Within r2SCAN ΔSCF on r2SCAN+rVV10 geometries, a surface O atom (bonded to 2 Hf, and to Al of the adsorbate; 1.0 Å below the adsorbate-free surface's top heavy atom) beside the adsorbed product of the step O-H* + AlEt3 → O-AlEt2* + C2H6 on am-HfO₂ with a surface OH concentration of 6.7 per nm² (coverage 0.84 per nm²) (remark: its lab check passed, but had no case like this; one small patch, and a learned potential made the glass; the product may have lower forms) is found to have an E_B(O 1s) (adsorbate-free surface E_vac = 0, calibrated to one experimental line) of 534.78 eV, an E_B(O 1s) − E_B(substrate O 1s) of 0.43 eV, an initial-state O 1s chemical shift referenced to the substrate signal of 0.01 eV and an O 1s final-state shift vs. the substrate line of 0.42 eV.

An O atom (in Cl3H2HfO3Sn; bonded to Sn and Hf; accepting an H bond from O) of the adsorbed product of the step Sn-O-H* + HfCl4 → Sn-O-HfCl3* + HCl (earlier: SnCl4 binds at O-H and loses Cl as HCl, then H2O replaces the grafted group's Cl with OH, releasing HCl (three times)) on α-cristobalite SiO₂ (101) with silanol number α_OH = 4.9 nm⁻² (single silanols) (coverage 0.61 per nm²) was studied in HSE06 ΔSCF on r2SCAN+rVV10 geometries (remark: its lab check passed, but had no case like this; the product may have lower forms), where its E_B(O 1s) (adsorbate-free surface E_vac = 0, calibrated to one experimental line) equals 536.75 eV and its E_B(O 1s) − E_B(substrate O 1s) equals -1.20 eV.

A surface O atom (bonded to 2 Al; 2.3 Å below the adsorbate-free surface's top heavy atom) beside reacted InMe3 (split into C2H6In (on F) and CH3 (on Al)) on amorphous Al₂O₃ surface at a coverage of 7.2 F atoms per nm² (coverage 0.90 per nm²) was studied in r2SCAN ΔSCF on r2SCAN+rVV10 geometries (remark: its lab check passed, but had no case like this; one small patch, and a learned potential made the glass; the surface is metastable, as it has a lower form; other products may be lower), where its E_B(O 1s) (adsorbate-free surface E_vac = 0, calibrated to one experimental line) equals 536.06 eV, its E_B(O 1s) − E_B(substrate O 1s) equals -1.66 eV, its initial-state O 1s chemical shift referenced to the substrate signal equals -1.71 eV and its O 1s final-state shift vs. the substrate line equals 0.05 eV.